Computed values

orthorhombic Mo1 N4 Ti3 (Pmmm, no. 47)
functional: DFT-PBEsol
elastic Debye temperature: 780.3 K

cubic N1 P3 Sc4 (Pm-3m, no. 221)
functional: DFT-PBEsol
elastic Debye temperature: 602.0 K

tetragonal Au1 Sb1 Sr2 (P4/mmm, no. 123)
functional: PET-OMAD-S (machine-learned potential)
elastic Debye temperature: 199.2 K

monoclinic silicon disulfide (SiS2) (Cc, no. 9)
functional: DFT-PBEsol
elastic Debye temperature: 319.2 K

MgScPtAu (F-43m)
functional: DFT-PBEsol
elastic Debye temperature: 245.0 K

tetragonal C1 Si7 (I-42m, no. 121)
functional: DFT-PBEsol
elastic Debye temperature: 693.5 K

monoclinic Be1 Cd2 S2 Se2 Zn1 (Pm, no. 6)
functional: MACE-MPA-0 (machine-learned potential)
elastic Debye temperature: 259.5 K

trigonal Al1 Ga5 N4 P2 (P3m1, no. 156)
functional: DFT-PBEsol
elastic Debye temperature: 514.3 K

orthorhombic As1 Ga1 In2 Sb2 (Imm2, no. 44)
functional: DFT-PBEsol
elastic Debye temperature: 222.5 K

AlPdNiIn (F-43m)
functional: DFT-PBEsol
elastic Debye temperature: 256.6 K

orthorhombic O4 Pb3 Sr1 (Cmmm, no. 65)
functional: DFT-PBEsol
elastic Debye temperature: 279.6 K

orthorhombic Au2 In1 Y2 (Cmmm, no. 65)
functional: DFT-PBEsol
elastic Debye temperature: 212.0 K

cubic In5 Ni4 Sn3 (P-43m, no. 215)
functional: DFT (LDA)
elastic Debye temperature: 284.5 K

MgZr2Al (P4/mmm)
functional: BEEF-vdW
elastic Debye temperature: 359.6 K

cubic Co3 Pt1 (Pm-3m, no. 221)
functional: DFT-PBEsol
elastic Debye temperature: 427.8 K

FrYS2 (P63/mmc)
functional: DFT-PBEsol
elastic Debye temperature: 238.5 K

cubic Cl6 Cs2 Ir1 Li1 (Fm-3m, no. 225)
functional: DFT-r2SCAN
elastic Debye temperature: 184.0 K

Ac2SH4 (R-3m)
functional: DFT (LDA)
elastic Debye temperature: 311.1 K

monoclinic K2 Rb1 S6 Sc3 (Cm, no. 8)
functional: DFT-PBEsol
elastic Debye temperature: 373.7 K

monoclinic Ge2 Mg2 Si1 (Cm, no. 8)
functional: DFT-PBEsol
elastic Debye temperature: 247.2 K

tetragonal Ca3 N2 O1 Zn1 (P4/mmm, no. 123)
functional: DFT-PBEsol
elastic Debye temperature: 522.4 K

monoclinic At1 Ca1 H1 O1 (C2/m, no. 12)
functional: HSE03
elastic Debye temperature: 152.6 K

orthorhombic Ag1 Cs1 K1 Sb1 (Ama2, no. 40)
functional: PET-OMAD-S (machine-learned potential)
elastic Debye temperature: 138.4 K

rhombohedral Al2 Mg1 O6 Ti1 (R3, no. 146)
functional: DFT-PBEsol
elastic Debye temperature: 827.4 K

orthorhombic Ge1 Rh2 Sn3 (Fmm2, no. 42)
functional: DFT-PBEsol
elastic Debye temperature: 302.0 K

orthorhombic Mg1 Zr3 (Pmmn, no. 59)
functional: DFT-PBEsol
elastic Debye temperature: 336.7 K

Sr2Ag3In (Cm)
functional: DFT-PBEsol
elastic Debye temperature: 176.6 K

Co2Pd5Pt (I4/mmm)
functional: PET-OMat-S (machine-learned potential)
elastic Debye temperature: 321.6 K

orthorhombic lead(II) bromide, at p = 6 GPa
functional: DFT-PBEsol
elastic Debye temperature: 165.5 K

trigonal C6 Pb1 Si5 (P31m, no. 157)
functional: DFT-PBEsol
elastic Debye temperature: 804.0 K

Mg2Zn2TeS3 (Cm)
functional: DFT-PBEsol
elastic Debye temperature: 287.0 K

trigonal Ir2 Pt1 (P-3m1, no. 164)
functional: DFT-PBEsol
elastic Debye temperature: 378.6 K